## HfVCSi (R3m, No. 160)
AM05 results
remark: doubtful: it includes the strain energy of another functional's geometry
ΔHf: -0.5 eV/atom

## GeSe (P63/mmc, No. 194)
MACE-MPA-0 (machine-learned potential) results
remark: doubtful: it includes the strain energy of another functional's geometry
ΔHf: -0.2 eV/atom
measured: GeSe (Pnma): formation enthalpy = -50.3 kJ/mol (298.15 K, fluorine combustion calorimetry)

## Mn4CrB3O10 (Cm, No. 8)
PBE+U results
ΔHf: -2.4 eV/atom

## Pb2LaNbO6 (Pmm2, No. 25)
DFT (LDA) results
ΔHf: -2.5 eV/atom

## NaCuB2Te4 (I422, No. 97)
PET-OMat-S (machine-learned potential) results
ΔHf: 0.2 eV/atom

## ZnIn2Se4 (I-4, No. 82)
DFT (PBEsol) results
ΔHf: -0.6 eV/atom

## AlPS4 (I222)
DFT (LDA) results
remark: doubtful: it includes the strain energy of another functional's geometry
ΔHf: -0.6 eV/atom

## MnCoNi6 (R-3m, No. 166)
DFT (PBEsol) results
ΔHf: 0.1 eV/atom